Computed values

crystal & space group & case & functional & remark & result & lab value \\
\hline
LiYPdPb & F$\bar{4}$3m & - & DFT-PBE & - & formation energy -0.6 eV/atom & - \\
MgPt2In & I4/mmm & - & DFT-r2SCAN & - & magnetic moment 0.0 μB/atom & - \\
Rb5CuP2 & R-3m & - & r²SCAN+rVV10 & - & shear modulus 8 GPa; Young's modulus 21.3 GPa & - \\
KInSn$_2$S$_6$ & Cm & - & DFT-HSE06 & - & calculated least direct gap 2.80 eV & - \\
yttrium hexaboride (YB$_6$) & Pm$\bar{3}$m & - & DFT-r2SCAN & - & shear modulus 86.3 GPa; Young's modulus 223 GPa & Young's modulus 383 GPa \\
LiTcNF$_5$ & P$\bar{1}$ & - & DFT-r2SCAN & - & formation energy -2.3 eV/atom & - \\
Lu$_3$Ni$_2$TaO$_9$ & P2$_1$/c & - & r²SCAN+U & - & largest atomic moment 1.67 μB; magnetisation 0.00 T; lead of parallel spins over the best other order -31 meV per magnetic atom & - \\
NaLi2Ac3P4 & R-3m & - & r²SCAN+rVV10 & - & calculated least direct gap 0.81 eV & - \\
Li3TcO4 & I-42m & - & DFT-r2SCAN & - & magnetic moment 0.2 μB/atom & - \\
Tl2MnSnTe4 & I-42m & - & DFT-r2SCAN & - & largest atomic moment 4.41 μB; magnetisation 0.00 T; lead of parallel spins over the best other order -14 meV per magnetic atom & - \\
BaLa$_3$O$_4$N & Cmc2$_1$ & - & DFT-PBE & - & formation energy -2.7 eV/atom & - \\
Ac$_2$CoMnO$_6$ & C2/m & - & r²SCAN+U fit to orders, mean field & - & mean-field Curie temperature by the fit to orders 481 K & - \\
Ba3La2Cu4O10 & I4mm & - & DFT-r2SCAN & - & formation energy -2.2 eV/atom & - \\
SnBr2 & Fm-3m & start: r²SCAN & G0W0@r²SCAN & - & least direct gap by G0W0 from r2SCAN 4.22 eV; excess of the least direct gap over the band gap by G0W0 from r2SCAN 0.74 eV & SnBr2 (Pnma): band gap 3.4 eV \\
La$_2$InI$_2$ & P$\bar{3}$m1 & - & r²SCAN+rVV10 & - & density 5.52 g/cm³; cohesive energy 4.00 eV/atom; states at Fermi level 0.44 per eV per atom & - \\
Zr6RuSn2 & P-6 & - & DFT-r2SCAN & - & magnetic moment 0.0 μB/atom & - \\
Cu$_2$HgS$_2$ & Amm2 & - & DFT-HSE06 & - & calculated least direct gap 1.59 eV & - \\
vacancy-ordered double perovskite cesium hafnium bromide & - & gap: HSE06, wavelength: 589, thickness: 500 & r²SCAN+rVV10 with independent particles and HSE06's gap, at 589 nm & - & refractive index at 589 nm, if that lies below the direct gap 1.93; birefringence at 589 nm, if that lies below the direct gap 0.000 & - \\
TaSCl3 & P-421m & - & DFT-HSE06 & - & calculated least direct gap 3.38 eV & - \\
La3Rh2Si3 & Cmcm & - & DFT-r2SCAN & - & density 6.55 g/cm³; energy above competing phases 93 meV/atom; cohesive energy 5.48 eV/atom; states at Fermi level 0.65 per eV per atom & - \\
FeCo3NiAl3 & R-3m & - & DFT-PBE & - & magnetic moment 0.7 μB/atom & - \\
Mn$_5$GeSb$_2$ & P2$_1$/m & - & DFT-r2SCAN & the magnetic order is undecided & magnetic moment 0.0 μB/atom & - \\
Pt$_3$Au & R$\bar{3}$m & - & r²SCAN+rVV10 & - & density 20.83 g/cm³; energy above competing phases 30 meV/atom; cohesive energy 5.52 eV/atom; states at Fermi level 1.24 per eV per atom & - \\
PbSn$_2$Br$_2$F$_4$ & C2/m & - & r²SCAN+rVV10 & - & magnetic moment 0.0 μB/atom & - \\